Crystal, Space group, Theory, E_f [eV atom⁻¹], measured
LiSi2As3, Cmc21, DFT-r2SCAN, -0.3, -
Ag4CuMg4Dy, "P4mm, tetragonal", DFT-r2SCAN, -0.2, -
BaS2C2N2, "C2/c, monoclinic", DFT-r2SCAN, -0.6, -
TaAs, "I41md, tetragonal", DFT-r2SCAN, -0.6, -
Ni4LuP2, "P42/mnm, tetragonal", DFT-r2SCAN, -0.9, -
rock-salt NdSe, "Fm-3m, cubic", r2SCAN+rVV10, -2.1, "formation enthalpy -409.9 kJ/mol (single crystal, 298.15 K, derived from atomisation enthalpy, Knudsen effusion mass spectrometry)"
CdZn12, I4/mmm, DFT-r2SCAN, 0.1, -
cubic RbCdF3, Pm-3m, DFT-r2SCAN, -2.7, -
ZnIBr, "C2/m, monoclinic", DFT-r2SCAN, -0.9, -
Y3Ga2As2, R-3m, DFT-r2SCAN, -1.4, -
rock-salt TiC, Fm-3m, r2SCAN+rVV10, -1.0, formation enthalpy -183.5 kJ/mol (298 K)
K3Nb3O12B2, "P31m, trigonal", DFT-r2SCAN, -2.8, -